amorphous phase of In-Ga-Zn-O with 1:3:6 cation stoichiometry, O atom (bonded to 2 In and 2 Zn; 3.18 Å from the defect) at interstitial H (charge +1; as a hydroxyl; nearest metals Zn at 2.4 Å, Zn at 2.4 Å, Zn at 2.5 Å, In at 2.8 Å and Ga at 2.8 Å) / LAK on r²SCAN geometries (remark: such values missed their lab check; a learned potential made the glass; includes a lasting rearrangement of the glass) / electric quadrupole coupling constant C_Q of the O-17 nucleus -3.09 MHz
a single Ru adatom at an A step (with a square microfacet), with Si in every third site of its edge, of Ru(0001) / transition-state theory on PBEsol (remark: the same calculation in r2SCAN+rVV10 missed its lab check on barriers; functionals disagree on its spin; the added element's arrangement is assumed) / per-path rate constant for interlayer hopping down the step at 25 °C 0.040 s⁻¹ / per-path rate constant for interlayer hopping down the step at 100 °C 24 s⁻¹ / per-path rate constant for interlayer hopping down the step at 250 °C 35000 s⁻¹ / per-path rate constant for interlayer hopping down the step at 400 °C 2e+06 s⁻¹
unmodified WO3(001) in the monoclinic phase, ordered monolayer of the thiol C6HF5S (R-SH → RS* + H*, R = pentafluorophenyl, H* on a surface anion), 3.69 molecules per nm², 2 per cell / BEEF-vdW on rev-vdW-DF2 geometries (remark: not checked against measurements; protons moved, so the layer isn't quite the equation's product) / ΔE_rxn per molecule (vs uncoated surface + gas, negative if favourable) -0.63 eV
gaseous SnCl2(thf), name: dichloro(tetrahydrofuran)tin / G0W0@ωB97X-D3(BJ)//ωB97X-D3(BJ) (remark: not checked against measurements) / binding energy of occupied level 20, counted from the highest, with levels of like energy grouped 24.5 eV / binding energy of occupied level 21, counted from the highest, with levels of like energy grouped 25.8 eV / binding energy of occupied level 22, counted from the highest, with levels of like energy grouped 32.9 eV
zinc-blende SeZn (space group #216), substitutional Ga on the Zn site, charge +1, no free-carrier scattering / r²SCAN + T-matrix and Boltzmann transport (remark: this method missed its lab check on dopants that give free carriers; the defect's scattering is probably a little low) / κph (T = 300 K, n_def = 1 × 10¹⁷ cm⁻³) 18.2 W/(m·K) / lattice thermal conductivity at 300 K for a defect concentration of 1 × 10¹⁸ cm⁻³ 18.2 W/(m·K) / κL at 300 K with 1 × 10¹⁹ defects/cm³ 18.0 W/(m·K) / kph (300 K, defect conc. 1e20 cm⁻³) 17.0 W/(m·K) / lattice thermal conductivity κL (300 K, 1e21 defects/cm³) 12.7 W/(m·K)
diffusion of the pair of substitutional Al and a vacancy on Si sites along the (113) twin boundary in C54 TiSi2, with a the shortest axis and c the longest / DFT (PBEsol) (remark: not checked against measurements) / energy change on moving the defect from bulk TiSi2 to the boundary (negative if energetically favourable) -2.61 eV
reaction Sc(MeCp)3* → Sc(MeCp)2* + (MeCp)* on Al/Sc-terminated Al3Sc(111) precovered with 6.9 CH3 per nm², 2.03 nm² cell / harmonic transition-state theory on rev-vdW-DF2 (remark: this method missed its lab check on clean surfaces' barriers; only an estimate, as no saddle converged; may be too fast, as any rise to the separated fragments isn't counted) / base-10 logarithm of the forward reaction rate constant in s⁻¹ at 200 °C -7.2 / base-10 logarithm of the forward reaction rate constant in s⁻¹ at 300 °C -3.8 / base-10 logarithm of the forward reaction rate constant in s⁻¹ at 400 °C -1.4 / common logarithm of the reaction probability per surface collision from the gas phase at 300 °C, layer blocking not included -18.0
NiAl (space group Pm-3m), randomly placed Zn atoms on Al sites, 11.8 per 100 lattice sites, or 24% of the Al sites, atoms at rest, averaged over directions / r²SCAN + Kubo-Greenwood on PBEsol geometries / ρ0 3.5 μΩ·cm / ρ_res/c (c = defect concentration) 0.30 μΩ cm per % of sites
copper oxide Cu2O (space group #224), complex of substitutional Na on the Cu site and a H interstitial, charge +1, C1 symmetry, local vibrational mode: the highest of 6, mainly a stretch of O-H / DFT (r2SCAN) (remark: the structure may be metastable in r2SCAN) / kinetic energy distribution (KED) fraction for the H atom in the defect 0.94 / normalized kinetic energy distribution (KED) weight in the mode for a neighboring O atom 0.98 Å away from the defect's H 0.06 / angular deviation from ⟨100⟩ of the motion of the hydrogen atom in the defect 25 degrees
initially clean α-Al2O3(1-102) surface with 6.6 O atoms per nm² each replaced by 2 Br, 1.22 nm² cell / r²SCAN+rVV10 (remark: a rebuilt layer, which a real surface needn't reach) / shift of the vacuum level from the unmodified surface, relative to the potential deep in the slab 1.83 eV
Zn2SnO4 (space group P4122), interstitial Mo / DFT (r2SCAN) / nearest-neighbour distance dNN of Mo (neighbour: O), charge +6 1.81 angstrom / nearest-neighbour distance dNN of Mo (neighbour: O), charge +5 1.91 angstrom
amorphous In-Ga-Zn oxide (In:Ga:Zn = 10:1:1), In atom (neighbours O at 2.00, 2.08, 2.09, 2.15 and 2.59 Å; nearest metal Zn at 3.06 Å; 3.72 Å from the defect) at an O vacancy (charge +1; the missing O was bonded to 3 In; nearest metals In at 2.2 Å, In at 2.3 Å, In at 2.8 Å, Zn at 3.6 Å and In at 3.7 Å) / LAK on r²SCAN geometries (remark: a learned potential made the glass; it may ionize in a larger cell; this form is never the stable one in HSE06) / integrated s spin density within the atom's PAW sphere 0.002 electrons / atomic p spin population (PAW sphere) -0.001 electrons / local d spin magnetization in the PAW sphere 0.000 electrons